Within r²SCAN, of the electrons alone, at long wavelengths, Mo4WTe4Se6 in Cm, #8 is found to have a refraction index of 3.585 and an optical birefringence of 1.628.